perovskite-structured BaTiO3 ((111) film at 0% biaxial strain, monoclinic Cm, pseudocubic axes named in order a ≤ b ≤ c) was studied in r2SCAN+rVV10 (remark: this method missed its lab check; functionals give different space groups; the cell is polar, so this may be a frozen ferroelectric's response; r2SCAN+rVV10 missed a lab check of how strain shifts anatase's soft mode), where its relative contribution of the soft mode to the lattice dielectric constant along a equals 0.26, its soft-mode fraction of the ionic dielectric tensor component ε_ion,bb equals 0.24 and its Δε_soft/ε_ion along c equals 0.24. rocksalt MgO with 1 Mg replaced by Be in a supercell of 16 formula units (epitaxial (001) film, in-plane biaxial strain of -1%, monoclinic Cm, pseudocubic a ≤ b) was studied in DFT (LDA) (remark: the same calculation in r2SCAN+rVV10 missed its lab check; r2SCAN+rVV10 missed a lab check of how strain shifts anatase's soft mode), where its relative contribution of the soft mode to the lattice dielectric constant along a equals 0.15, its soft-mode fraction of the ionic dielectric tensor component ε_ion,bb equals 0.15 and its Δε_soft/ε_ion along c equals 0.35.